harmonic transition-state theory on rev-vdW-DF2 run on surface decomposition of AlH3* to AlH2* + H* on the Al termination of Al3Ta(110) (remark: this method missed its lab check on barriers) finished: log10 of the forward rate coefficient in s⁻¹ at 200 °C = 6.5, log10 of the forward rate coefficient in s⁻¹ at 300 °C = 7.8, log10 of the forward rate coefficient in s⁻¹ at 400 °C = 8.8, log10 of the reaction probability per gas-surface collision at 300 °C = 0.0
DFT-PBEsol run on P at the Cu(111)/Ta2N(0001) coincidence interface (trigonal Ta2N, Ta-terminated), one solute per 0.72 nm² of interface, lattice-matched at 13:9 surface cells with a 13.9° twist, mismatch strain of -1.2% and -1.2% taken up by Ta2N (remark: the same calculation in r2SCAN missed its lab check; an idealized interface, with no sites tried inside the Ta2N; the conductor would break within itself first) finished: Δ(2γ_int) per solute atom in the Rice-Wang model, solute on the Ta2N fracture surface (negative = embrittling) = -1.28 eV